DFT results

Formula & Space group & Theory & Result \\
\hline
VPd5Al & P4/mmm & r2SCAN & G-modulus 70.8 GPa; Young's modulus E 186 GPa; Poisson's ratio σ 0.31; mass per unit volume 9.55 g cm⁻³; bulk modulus under hydrostatic loading 163 GPa; Ranganathan–Ostoja-Starzewski anisotropy index 0.37 \\
Bi14O20(SO4) & Cm & r2SCAN & conduction-band density-of-states effective mass 1.0 m_0; N_C (300 K) 2.7e+19 cm⁻³; E_CB2 − E_CB1 0.22 eV; hole effective mass 12 m_0; valence-band density-of-states effective mass 8.3 m_0; effective density of states in the valence band at 300 K 6e+20 cm⁻³ \\